Calculated properties

Formula & Symmetry & Case & lab value & Theory & Remark & Result \\
\hline
BaNb2O4 (barium niobium oxide) & Cmm2 & - & - & r²SCAN & - & atomic volume 14.3 Å³ per atom \\
LiBe2InTe4 (lithium beryllium indium telluride) & Pmn2_1 & - & - & HSE06 & - & formation enthalpy -0.59 eV per atom \\
Ti2BO & P-6m2 & - & - & r²SCAN & - & formation enthalpy -1.81 eV per atom \\
ZnZr(PO4)2 & I-4m2 & - & - & PBE0 & - & calculated band gap 6.96 eV \\
Ba5IrO8 (barium iridium oxide) & P-1 & - & - & HSE06 & - & calculated band gap 2.03 eV \\
Mg8Hg7TcSe8S8 & R3m & - & - & r2SCAN+rVV10 & - & magnetization M 0.00 μB per atom \\
hexagonal SrNiO3 & P63/mmc & - & - & r2SCAN+U & - & formation enthalpy -1.85 eV per atom \\
InBO2 & P-3m1 & - & - & r²SCAN & - & calculated minimum vertical gap between the valence and conduction bands 1.37 eV \\
CaYScO4 & Pnma & - & - & r²SCAN & - & magnetization M 0.00 μB per atom \\
Sc-Pd compound ScPd3 & P6_3/mmc & (10-10) surface plane & - & r²SCAN & - & surface energy σ 1.63 J/m2 \\
Sm2O3 (samarium oxide) & C2/m & - & Sm2O3 (B-form, C2/m): optical gap 5.04 eV (film, 298 K, UV absorption edge) & HSE06 & 4f levels left out & calculated minimum vertical gap between the valence and conduction bands 5.41 eV \\
Cs2CaSnBr6 & P21/c & interstitial H & - & r2SCAN+rVV10, against HSE06's band edges & - & donor level below the CBM 1.57 eV; acceptor charge transition level referenced to the VBM 0.52 eV; energy separation between the deepest defect level and the nearest band edge 0.52 eV \\
Zr-Sn compound ZrSn2 & Fddd & - & - & HSE06 & - & crystallographic density D_x 7.15 g cm⁻³; energy relative to competing phases 171 meV/atom \\
PdSiSe & P2_13 & - & - & r²SCAN & - & atomic volume 17.8 Å³ per atom \\
Mg3CdTe4 & P-43m & P on Te's site & - & r2SCAN+rVV10, against HSE06's band edges & - & acceptor charge transition level referenced to the VBM 0.70 eV; energy separation between the deepest defect level and the nearest band edge 0.70 eV; peak emission energy E_em of the defect 1.65 eV; classical capture barrier 1.68 eV \\
Pr3AlN & Pm-3m & neutral N vacancy, N-rich & - & r2SCAN+rVV10 & - & defect formation enthalpy ΔH_f 3.99 eV \\